Simulation summary

[r²SCAN] fcc Pb (331): surface energy = 0.33 J/m2; vs measured: Pb (Fm-3m): mean surface energy = 0.56 J/m² (generally measured just below the melting point)
[r²SCAN] tetragonal Ra4Ta4O11 (113) in P4/mmm (remark: perhaps lowered by a distortion): surface energy = 1.19 J/m2
[r²SCAN] hexagonal TaAg2 (11-22) in P6/mmm: surface energy = 1.77 J/m2
[r²SCAN] tetragonal Zr4MnCu (111) in I422: surface energy = 1.73 J/m2
[r²SCAN] Sr2(CN2)F2 in P-3m1, (0001) surface: surface energy = 0.44 J/m2
[r²SCAN] trigonal MnVTe3 (0001) in P-31c: surface energy = 0.31 J/m2
[r²SCAN] tetragonal LiAu7Al2 (316) in I4/mmm: surface energy = 0.97 J/m2
[r2SCAN+rVV10] YAlSe3 in Pm, (20-1) surface (remark: may be polar): surface energy = 0.44 J/m2
[r2SCAN+rVV10] orthorhombic YVO3 (100) in Pnma: surface energy = 1.74 J/m2
[r²SCAN] orthorhombic Hg2BeTe3 (312) in Imm2: surface energy = 0.20 J/m2
[r2SCAN+rVV10] trigonal Mo2Te3Se (10-15) in P3m1 (remark: may be polar): surface energy = 0.88 J/m2
[r²SCAN] Heusler Co2MnSi (331) in Fm-3m: surface energy = 2.65 J/m2
[r²SCAN] Zn3Al2S6 in R3, (11-23) surface: surface energy = 0.63 J/m2
[r²SCAN] monoclinic Ga8O5(BO4)(BO3)3 (010) in Cm: surface energy = 1.30 J/m2
[r²SCAN] tetragonal Mo3Si4 (105) in I4/mmm (remark: perhaps lowered by a distortion): surface energy = 1.69 J/m2
[r²SCAN] orthorhombic Ba4AsS2 (011) in Cmcm: surface energy = 0.43 J/m2